Computed values

crystal	space group	case	method	electron work function [eV]
Zr4Ru	I4/m	(101) surface, 12.1 Å film	DFT-HSE06	3.1
Zr2S3	R-3	(11-20) surface, 12.3 Å film	DFT-PBEsol	4.6
VSn2	-	(0001) film, about 7 Å thick	DFT (LDA)	4.4
Y2Nb2C3(110)	C2/m	9.7-Å-thick slab	DFT-HSE06	2.4
Sc5SiS5(100)	C2/m	16.5-Å-thick slab	DFT-HSE06	3.5
LaIr2GeP	P4/nmm	(100) surface, 6.2 Å film	r2SCAN+SOC	4.0
In2GaTe2Se	I4mm	(100) surface, 8.4 Å film	HISS	4.7
CaRuSn	-	(100) film, about 9 Å thick (on the ordered crystal's own axes), with Y for the outermost Ca	DFT-HSE06	3.8